[r²SCAN] C4 Ta1 Ti6 V1 in No. 8, Hf-for-Ti substitution (Hf_{Ti}) (site 4 of 4), on 1 of 12 sublattice sites: energy of substitution = 0.23 eV
[revTPSS] cubic Ca3PCl3, Ge-for-P substitution (GeP), on 1 of 4 sublattice sites (remark: doubtful: it includes the strain energy of another functional's geometry): energy of substitution = 2.89 eV
[WC] ZnTlGaO4 in R3m, Cl substituting for O (next to 1 Ga), 1 in 16 (remark: doubtful: it includes the strain energy of another functional's geometry): energy of substitution = 2.38 eV
[MACE-MPA-0 (machine-learned potential)] 1T-titanium disulphide, vanadium-for-Ti substitution, doped at 1 in 9, biaxially strained by +1% in the (0001) plane (remark: doubtful: it includes the strain energy of another functional's geometry): energy of substitution = 1.45 eV
[GGA-PBEsol] In1 N3 Sc2 in No. 164, Cd-for-Sc substitution (CdSc) (site 1 of 2), on 1 of 12 sublattice sites (remark: doubtful: it includes the strain energy of another functional's geometry): energy of substitution = 6.05 eV
[GGA-PBE] galena (lead monosulfide) in No. 225, Te-for-S substitution (TeS), on 1 of 16 sublattice sites: energy of substitution = 0.67 eV
[GGA-PBE] C1 N3 Zr6 in No. 146, O-for-N substitution (ON) (site 3 of 3), on 1 of 9 sublattice sites: energy of substitution = -1.97 eV
[MACE-MPA-0 (machine-learned potential)] Mo1 Nb1 Se8 W2 in No. 25, P-for-Se substitution (PSe) (site 1 of 4), on 1 of 16 sublattice sites (remark: doubtful: it includes the strain energy of another functional's geometry): energy of substitution = 0.96 eV
[GGA-PBEsol] vacancy-ordered double perovskite rubidium hexabromostannate(IV) in No. 225, Cs-for-Rb substitution (CsRb), on 1 of 8 sublattice sites: energy of substitution = -0.23 eV
[r²SCAN] Bi1 La2 O2 in No. 139, Ba-for-La substitution (BaLa), on 1 of 10 sublattice sites (remark: doubtful: it includes the strain energy of another functional's geometry): energy of substitution = 1.68 eV
[MACE-MPA-0 (machine-learned potential)] defect chalcopyrite zinc gallium sulfide in No. 82, N-for-S substitution (NS), on 1 of 20 sublattice sites: energy of substitution = 2.39 eV
[r²SCAN] Mn2 O4 Sr1 in No. 15, Ni-for-Mn substitution (NiMn) (site 1 of 2), on 1 of 8 sublattice sites (remark: doubtful: it includes the strain energy of another functional's geometry): energy of substitution = 2.76 eV
[GGA-PBEsol] Ge1 Pb1 S1 Te1 in No. 160, Bi-for-Pb substitution (BiPb), on 1 of 7 sublattice sites (remark: doubtful): energy of substitution = 1.03 eV
[PET-OMAD-S (machine-learned potential)] Bi4 S1 Se1 in No. 164, Te-for-S substitution (TeS), on 1 of 6 sublattice sites (remark: doubtful: it includes the strain energy of another functional's geometry): energy of substitution = 0.23 eV
[r²SCAN] Al1 Ga5 N3 P3 in No. 156, Si-for-N substitution (SiN) (next to 3 Al and 1 Ga), on 1 of 9 sublattice sites (remark: doubtful): energy of substitution = 2.77 eV
[SevenNet-0 (machine-learned potential)] disilver selenide in No. 19, S-for-Se substitution (SSe), on 1 of 8 sublattice sites: energy of substitution = 0.18 eV